Simulation summary

Ti2Al6SiC [R-3m, rhombohedral] by r2SCAN => total magnetic moment per atom 0.00 Bohr magnetons per atom
NdOs4B4 [P42/n, tetragonal] by r2SCAN+rVV10 (remark: 4f moments left out) => total magnetic moment per atom 0.00 Bohr magnetons per atom